We ran r²SCAN + SOC on MnNi15As4 [P4/mmm] and found that its magnetic anisotropy constant is 0.032 MJ/m³ and its magnetic anisotropy energy is 0.0076 meV per magnetic atom. When Ta2FeCoIr2Zn2 [P-4m2] is calculated with r²SCAN + SOC, the magnetic anisotropy constant is 0.087 MJ/m³ and the magnetic anisotropy energy is 0.031 meV per magnetic atom. We ran r²SCAN + SOC on TlPbCrCl6 [P312] and found that its magnetic anisotropy constant is 0.011 MJ/m³ and its magnetic anisotropy energy is 0.019 meV per magnetic atom. When K2Mn2C12O12·2H2O [P2_1/c] is calculated with r²SCAN + SOC, the magnetic anisotropy constant is 0.0081 MJ/m³ and the magnetic anisotropy energy is 0.0094 meV per magnetic atom. We ran r²SCAN + SOC on CrN [I4_1md] and found that its magnetic anisotropy constant is 0.0030 MJ/m³ and its magnetic anisotropy energy is 0.0003 meV per magnetic atom. When TlMnAlF6 [Imma] is calculated with r²SCAN + SOC, the magnetic anisotropy constant is 0.0021 MJ/m³ and the magnetic anisotropy energy is 0.0017 meV per magnetic atom. We ran r²SCAN + SOC on EuAl2Se2S2 [Cccm] and found that its magnetic anisotropy constant is 0.34 MJ/m³ and its magnetic anisotropy energy is 0.36 meV per magnetic atom. We ran r²SCAN + SOC on L10 NiPt [P4/mmm] and found that its magnetic anisotropy constant is 3.22 MJ/m³, its magnetic anisotropy energy is 0.53 meV per magnetic atom and its magnetic anisotropy field is 14 T.